| crystal | symmetry | system | theory | substitutional energy [eV] |
|---|---|---|---|---|
| Li₂B₂S₅ | Cmcm | Si_B, 1 in every 8 substituted | PBEsol | 0.4 |